First-principles data

We ran r2SCAN meta-GGA on FeSi-type ZrSb and found that its modulus of rigidity (G) is 60.2 GPa, its Young's modulus (Y) is 153 GPa, its Poisson's ratio is 0.27, its theoretical density is 7.75 g/cm³, its bulk modulus (K) is 110 GPa and its universal anisotropy index (5G_V/GR + KV/KR − 6) is 0.23.

We ran r2SCAN meta-GGA on LiTlCaO₃ (P2₁/m, no. 11) and found that its E_hull is 79 meV/atom, its energy of cohesion is 4.22 eV per atom, its theoretical density is 6.48 g/cm³ and its formation energy per atom including spin-orbit coupling is -1.832 eV per atom.

When Na₃Ni₃AsO₈ (P1̄, no. 2) is calculated with r2SCAN+U, the E_hull is 54 meV/atom and the theoretical density is 4.64 g/cm³.

When Li₄Dy₃ScSe₈ (R3̄m, no. 166) is calculated with r2SCAN meta-GGA, the energy spacing of the two uppermost valence bands is 0.00 eV.

When C₃₆H₃₀I₂P₂Pd (P1̄, no. 2) is calculated with r2SCAN+rVV10, the electron effective mass for density of states calculations is 5.1 m_0, the effective density of states at the conduction band edge at 300 K is 2.9e+20 cm⁻³, the energy difference between the first and second conduction bands is 0.91 eV, the density of states effective mass of holes is 13 m_0, the valence-band effective DOS at 300 K is 1.2e+21 cm⁻³ and the energy spacing of the two uppermost valence bands is 0.01 eV.

When hcp elemental thallium is calculated with r2SCAN meta-GGA, the unscreened plasma energy of the conduction electrons is 7.53 eV, the lowest of the three principal unscreened plasma energies is 7.00 eV, the lowest plasmon energy is 9.81 eV, the −ε′/ε″ (633 nm) is 1.1, the solar energy absorption of an opaque layer is 21 % and the luminous transmittance T_lum for a 10 nm thin film is 17 %.

We ran HSE06 hybrid DFT on CsAlPo₂ (C2/c, no. 15) and found that its computed direct band gap is 2.39 eV, its computed electronic band gap Eg with SOC included is 1.86 eV and its computed direct gap Eg,dir with spin-orbit coupling included is 1.86 eV.

We ran r2SCAN+U on Y₄Mn₅ZrO₁₅ (P1, no. 1) and found that its separation of the two highest valence bands in the VBM spin channel is 0.07 eV.

When Sr6Sn2N (Fm-3m) is calculated with r2SCAN meta-GGA, the interstitial electron count per f.u. is 0.46.

When Au2ZnAl6 (Immm) is calculated with r2SCAN meta-GGA (remark: metallic, and in good metals electrons carry most of the heat), the B/G is 2.08, the speed of longitudinal sound waves is 5.20 km s⁻¹, the shear sound velocity is 2.81 km s⁻¹, the mean sound speed is 3.14 km s⁻¹, the T_Debye is 358 K and the amorphous limit of the lattice thermal conductivity is 0.88 W/(m·K).

We ran r2SCAN+U on CsCeMnO₃ (Cmcm, no. 63) and found that its minimum manganese–oxygen bond distance d_min is 1.98 Å, its minimum cerium–oxygen bond distance d_min is 2.40 Å and its minimum cesium–oxygen bond distance d_min is 3.22 Å.

When Cs₃SbO₃ (P2₁3, no. 198) is calculated with HSE06 hybrid DFT, the computed E_gap is 4.2 eV.

When Nb₃Ru₅ (Cmmm, no. 65) is calculated with r2SCAN meta-GGA, the density of states at the Fermi level is 0.60 per eV per atom.

When Pu₂P₃N₇ (P2₁2₁2, no. 18) is calculated with r2SCAN meta-GGA, the modulus of rigidity (G) is 109 GPa, the Young's modulus (Y) is 275 GPa, the Poisson's ratio is 0.26, the theoretical density is 7.83 g/cm³, the bulk modulus (K) is 186 GPa and the universal anisotropy index (5G_V/GR + KV/KR − 6) is 0.16.

When Na₂BeSiSe₄ (I4̄, no. 82) is calculated with r2SCAN meta-GGA, the effective mass of electrons is 0.55 m_0.

When LaFeIrO₆ (P312, no. 149) is calculated with r2SCAN+U, the La 5d electron count per atom (filled states) is 1.0, the lanthanum 5d band centre (filled states only, valence band top at zero) is -3.34 eV, the La 4f electron count per atom (filled states) is 0.2, the lanthanum 4f band centre (filled states only, valence band top at zero) is -2.13 eV, the Fe 3d electron count per atom (filled states) is 5.6 and the iron 3d band centre (filled states only, valence band top at zero) is -5.75 eV.